{"formula": "VNi₂PO₇", "sg": "Cm, #8", "xc": "HISS", "calculated largest energy gap near the Fermi level [eV]": 4.558, "calculated HOMO-LUMO energy gap ΔEHL [eV]": 4.558, "maximum local spin moment [μB]": 1.787}
{"formula": "Pd₃PtLa₄", "sg": "Pmm2, #25", "xc": "HSE06", "formation enthalpy [eV/atom]": -1.0}
{"formula": "CuMgCa(1 1 0) slab", "sg": "P2₁/c, #14", "case": "film 8.3 angstroms in thickness", "xc": "MS-PBEl", "remark": "doubtful: it includes the strain energy of another functional's geometry", "surface energy γ [J m-2]": 0.9}
{"formula": "Mo₅Ta₃", "sg": "R3m, #160", "xc": "HSE06", "D(E) averaged from about 0.4 eV below to about 0.4 eV above EF [states/eV per atom]": 0.506}
{"formula": "Pt₈Fe₂Mn", "sg": "C2/m, #12", "xc": "PBEsol", "bulk elastic modulus [GPa]": 241}
{"formula": "TiCo4Ge6", "case": "(100) film, about 9 Å thick (on the ordered crystal's own axes)", "xc": "r2SCAN", "net magnetic moment μ [μ_B/atom]": 0.3}
{"formula": "MoTa₆", "sg": "I4/mmm, #139", "case": "Sn_Ta defect (site 2 of 3), 1 out of 30", "xc": "r2SCAN", "D(E) averaged from about 0.4 eV below to about 0.4 eV above EF [states/eV per atom]": 1.003}
{"formula": "Ba2As", "sg": "Fm-3m", "case": "neutral Ba vacancy, 24-atom cell", "xc": "r2SCAN", "mean radial displacement of the defect's first coordination shell (positive outward) [Å]": 0.176, "maximum host-atom displacement Δr_max [Å]": 0.404}